Calculated properties

When cyclo[CH(SiCl)CHCHCHCH]* + * → cyclo[CH(Si)CHCHCHCH]* + Cl* on Ni/Si-terminated NiSi(010), Miller indices referred to axes with b < a < c is calculated with rev-vdW-DF2 (remark: not checked against measurements), the reaction energy relative to isolated adsorbed species, without coadsorbate interactions is 0.05 eV.

We ran HSE06-D3(BJ)//r²SCAN+rVV10 on the etch step (*Ge)2(*GeH)Ge• + SF4(g) → (*Ge)2(*GeH)GeF + SF3(g) (the dangling bond taking F from SF4) on H-terminated Ge(100)-(2×1) (one H per dimer atom) (1.28 nm² cell) (remark: not checked against measurements; a structure isn't fully relaxed) and found that its ΣE(isolated products) − ΣE(isolated reactants) is -0.72 eV.

When the reaction HfH(cyclo[CCHCHCHCH])Cp(NH)* → Hf(cyclo[CCHCHCHCH])Cp(NH)* + H* on Hf/N-terminated HfN(100) is calculated with optB88-vdW//rev-vdW-DF2 (remark: this method puts whole depositions too far uphill), the reaction energy relative to isolated adsorbed species, without coadsorbate interactions is 0.40 eV.

We ran rev-vdW-DF2 on the reaction H2* → 2 H* on Ru(0001) precovered with 2.5 (MeCp) per nm² (1.59 nm² cell) (remark: not checked against measurements; an adsorbed state may be short-lived) and found that its reaction energy relative to isolated adsorbed species, without coadsorbate interactions is -0.84 eV.

We ran HSE06-D3(BJ)//r²SCAN+rVV10 on the reaction SiH2Cl* → SiHCl* + H* (decomposition of an adsorbed fragment; the group's H moves to a surface Si atom that is three or more bonds from its site, and its Si atom bonds to a surface Si atom that is two bonds from its site) at the two atoms of one dimer (Si-SiH2Cl and Si-Cl) on clean Si(001)-(2×1) apart from the reaction site (2.36 nm² cell) (remark: not checked against measurements; a bare dimer is flat rather than buckled in some state; the reference surface relaxed to a lower form) and found that its energy of reaction is -0.48 eV.

We ran rev-vdW-DF2 on the reaction Al(iPr-amd)I2* → AlI2* + iPr-amd* on Al/Cu-terminated θ-CuAl2(101) (iPr-amd: N,N'-diisopropylacetamidinate) (remark: this method puts whole depositions too far uphill) and found that its reaction energy relative to isolated adsorbed species, without coadsorbate interactions is 0.18 eV.

When the surface reaction CHOH* → CH* + OH* on C54 TiSi2(131) (Si/Ti termination, a < b < c setting) is calculated with r²SCAN+rVV10//rev-vdW-DF2 (remark: not checked against measurements), the reaction energy relative to isolated adsorbed species, without coadsorbate interactions is -1.81 eV.

When *Al(CH3)F2 → *AlF2 + *CH3 on the Al-terminated (10-11) facet of Ni2Al3 is calculated with rev-vdW-DF2 (remark: this method puts whole depositions too far uphill), the reaction energy relative to isolated adsorbed species, without coadsorbate interactions is 0.39 eV.